First-principles data

1. Hf$_{2}$SnPtS$_{8}$ (P3m1): r2SCAN m$_{h}$* (harmonic average over directions) 1.956 m_0